DFT results

compound & symmetry & theory & result & lab value \\
\hline
α-V$_2$O$_5$ & Pmmn, No. 59 & r²SCAN+U & ion-clamped dielectric constant 4.93; frequency of the lowest Γ-point optical mode 66 cm^-1; ω$_{max}$(Γ) with LO–TO splitting 1110 cm^-1; largest principal refractive index 2.41; mean infrared-active phonon frequency 268 cm^-1 & electronic permittivity = 4 \\
V5O12 & P21/c & HSE06, on the structure from r²SCAN+U & ion-clamped dielectric constant 5.02 & - \\
monoclinic Li$_{11}$ZrSb$_5$ & Cm, No. 8 & r2SCAN & ion-clamped dielectric constant 9.38; frequency of the lowest Γ-point optical mode 57 cm^-1; ω$_{max}$(Γ) with LO–TO splitting 413 cm^-1; mean infrared-active phonon frequency 133 cm^-1 & - \\
hexagonal ScAlCO & P6$_3$mc, No. 186 & HSE06 & ion-clamped dielectric constant 6.39; frequency of the lowest Γ-point optical mode 130 cm^-1; ω$_{max}$(Γ) with LO–TO splitting 834 cm^-1 & - \\
orthorhombic Sr$_2$CaWO$_6$ & Pmmn, No. 59 & r²SCANh & ion-clamped dielectric constant 3.77; frequency of the lowest Γ-point optical mode -168 cm^-1; ω$_{max}$(Γ) with LO–TO splitting 890 cm^-1 & - \\
monoclinic LiSO$_3$Cl & C2/m, No. 12 & r²SCANh & ion-clamped dielectric constant 2.14; frequency of the lowest Γ-point optical mode 56 cm^-1; ω$_{max}$(Γ) with LO–TO splitting 1382 cm^-1 & - \\
orthorhombic Sm$_3$GaS$_6$ & Cmc2$_1$, No. 36 & r2SCAN & ion-clamped dielectric constant 6.00; frequency of the lowest Γ-point optical mode 68 cm^-1; ω$_{max}$(Γ) with LO–TO splitting 374 cm^-1; mean infrared-active phonon frequency 176 cm^-1 & - \\
monoclinic Na$_3$GaS$_3$ & P2$_1$/c, No. 14 & r2SCAN & ion-clamped dielectric constant 3.66; frequency of the lowest Γ-point optical mode 52 cm^-1; ω$_{max}$(Γ) with LO–TO splitting 410 cm^-1; mean infrared-active phonon frequency 101 cm^-1 & - \\
Li4Ni3Sn3Sb2O16 & Cm & HSE06, on the structure from r²SCAN+U & ion-clamped dielectric constant 3.71 & - \\
rhombohedral Mg$_2$MnSnO$_6$ & R3, No. 146 & HSE06, on the structure from r²SCAN & ion-clamped dielectric constant 4.21 & - \\
KCu4MgV3O13 & P21/m & PBEsol+U, on the structure from r²SCAN+U & ion-clamped dielectric constant 4.81 & - \\
C-type GaP$_3$O$_9$ & Cc, No. 9 & r2SCAN & ion-clamped dielectric constant 2.64; frequency of the lowest Γ-point optical mode 60 cm^-1; ω$_{max}$(Γ) with LO–TO splitting 1340 cm^-1; mean infrared-active phonon frequency 309 cm^-1 & - \\
monoclinic ScGaO$_3$ & C2/m, No. 12 & HSE06 & ion-clamped dielectric constant 3.60; frequency of the lowest Γ-point optical mode 98 cm^-1; ω$_{max}$(Γ) with LO–TO splitting 807 cm^-1 & - \\
tetragonal Mg$_5$SeS$_4$ & I4/mmm, No. 139 & r2SCAN & ion-clamped dielectric constant 5.06; frequency of the lowest Γ-point optical mode 83 cm^-1; ω$_{max}$(Γ) with LO–TO splitting 406 cm^-1 & - \\
LuZnGaO4 & P2/m & r²SCANh & ion-clamped dielectric constant 3.72; frequency of the lowest Γ-point optical mode 59 cm^-1; ω$_{max}$(Γ) with LO–TO splitting 679 cm^-1 & - \\
Sm3GaO6 & Cmc21 & HSE06 & ion-clamped dielectric constant 3.75; frequency of the lowest Γ-point optical mode 72 cm^-1; ω$_{max}$(Γ) with LO–TO splitting 673 cm^-1 & - \\